Simulation summary

At the optB88-vdW//rev-vdW-DF2 level, the reaction SiH3CH3* → SiH2CH3* + H* on Si-terminated NiSi2(111) precovered with 5.2 CH2CHCH2 per nm² (1.15 nm² cell) (remark: the same calculation in rev-vdW-DF2 missed its lab check on clean surfaces' barriers; the layer has a lower arrangement that the search missed; the surface itself rearranges; the search may have missed a lower arrangement of the layer) shows an apparent activation energy relative to the gas-phase reactant of 1.17 eV and a ΔΔE_TS (covered − clean, each vs. gas phase) of 0.71 eV.
At the transition-state theory on r²SCAN+rVV10 level, a Sb monomer at a close-packed step on Au(100) (remark: this method missed its lab check on barriers) shows a terrace site-to-site jump frequency per path at 25 °C of 0.00072 s⁻¹, a terrace site-to-site jump frequency per path at 100 °C of 0.93 s⁻¹, a terrace site-to-site jump frequency per path at 250 °C of 3300 s⁻¹ and a terrace site-to-site jump frequency per path at 400 °C of 300000 s⁻¹.
At the HSE06 on r²SCAN geometries level, a Ga atom (bonded to 4 O at 1.83 to 1.94 Å) in non-crystalline In–Ga–Zn oxide with [In]:[Ga]:[Zn] = 1:3:2 (defect-free, quenched sample 6) (remark: such values missed their lab check; a learned potential made the glass) shows a C_Q(⁷¹Ga) of 22.5 MHz.
At the RPBE ΔSCF on r²SCAN+rVV10 geometries level, a surface Ir atom (bonded to 9 Ir, and to F of the adsorbate; 1.3 Å below the adsorbate-free surface's top heavy atom) beside intact adsorbed CF3 on Ir(111), with a quarter layer of O in fcc hollows (2×2) (coverage 0.98 per nm²) (remark: its lab check passed, but had no case like this; a bond of the surface opens) shows an EB(Ir 4f7/2) (EF = 0, calibrated to one experimental line) of 60.30 eV and a binding energy offset of the iridium 4f7/2 photoemission peak from the substrate's own peak of -0.50 eV.
According to rev-vdW-DF2, the decomposition of surface-bound CH₃CH₂CH₂ to surface-bound CH₃CH₂CH and hydrogen adatom on Rh(100) (remark: this method missed its lab check) has a transition-state energy relative to the adsorbed reactant of 0.26 eV.
At the r²SCAN level, O-doped 3C-SiC (F-43m) with 3.12% of the Si sites substituted (1.5×10²¹ cm⁻³) (periodic array of neutral dopants, at the undoped r2SCAN lattice, site symmetry mm2, no spin-orbit coupling) (remark: not checked against measurements; one dopant per cell can't show mixed charge states) shows a host-band free-carrier count per dopant of 0.00.
At the ωB97M-V//r²SCAN+rVV10 level, the reaction Al(DME)* + 3 F* → AlF3(DME)(g) (DME = 1,2-dimethoxyethane) at the added Al atom (originally bonded to 5 F) on AlF₃/α-AlF₃(011̄2) with one AlF₃ unit added (1.92 nm² cell) (remark: not checked against measurements; a state may be metastable) shows an energy change on desorption of the etch product of 3.75 eV.
According to r²SCAN+rVV10, the band of the bend of OH bonded to Si (mixed with the motion of the slab's own bonds; the 3rd highest in wavenumber of 3 such; one mode per cell) at the reacting site before the step O-H* + SiMe3(NEt2) → O-SiMe2(NEt2)* + CH4 on amorphous SiO₂ surface with 4.1 OH groups per nm² (1.5 nm² cell) (remark: not checked against measurements; one small patch, and a learned potential made the glass; less sure, as it couples to atoms that were held) has an IR band intensity per simulation cell (electric field along the surface normal) of 14 km/mol.